Simulation summary

vdW-DF2 predicts that lead-site copper in PbSnSSe [R3m] (1 in 7) (remark: doubtful: it includes the strain energy of another functional's geometry) has a substitution energy of 1.88 eV.

PET-OMat-S (machine-learned potential) gives Cr substituting for Nb in NbWS3Se [P3m1] (1 in 4) (remark: doubtful: it includes the strain energy of another functional's geometry) a substitution energy of 0.81 eV.

r²SCAN predicts that niobium-site antimony in Hf₂Ta₃NbN₆ [P6̄m2] (1 in 4) (remark: doubtful: it includes the strain energy of another functional's geometry) has a substitution energy of 7.14 eV.

AM05 predicts that selenium-site arsenic (site 2 of 2) in TlGaTeSe [Ama2] (1 in 8) (remark: doubtful: it includes the strain energy of another functional's geometry) has a substitution energy of 1.66 eV.